Computed values

r2SCAN with half a core hole run on amorphous InGaZnO4 of low density (5.24 g/cm³), O atom (of a hydroxyl; neighbours In at 2.14 Å (which has 6 O), In at 2.17 Å (5 O); H at 0.967 Å; 0.97 Å from the defect) at interstitial H (charge +1; as a hydroxyl; nearest metals In at 2.6 Å, In at 2.7 Å, Ga at 3.0 Å, Ga at 3.1 Å and Zn at 3.1 Å), 1 eV broadening, energy scale calibrated to ZnO's measured peak (remark: such values missed their lab check; a learned potential made the glass) finished: leading-edge position of the O K-edge XAS at σ_abs = 0.25 Mb = 533.29 eV, O K-edge XAS centroid (528–548 eV) = 539.79 eV, location of the 1st of 3 maxima in the O K-edge absorption cross-section = 535.9 eV, O K-edge absorption peak energy (2nd of 3 peaks) = 538.8 eV, O K-edge XANES peak position (peak 3 of 3) = 547.0 eV